Simulation summary

rhombohedral Ag2InSnSb2 (R3m), -2.25% axial strain in the [0001] direction by PBEsol -> lowest optical phonon at the zone centre (negative if imaginary) 34.89 cm⁻¹
orthorhombic Al2B3N5 (Imm2), ε_biax = +2% in the (001) plane by PBEsol -> calculated band gap 2.94 eV